- ordered GaAs₀.₅P₀.₅ (P4̄m2), superlattice with 3/3 periodicity: DFT (PBE) B0 69 GPa